With HSE06, we obtain for ZnSbO$_{2}$F in P2$_{1}$/m a computed minimum vertical band gap of 4.115 eV.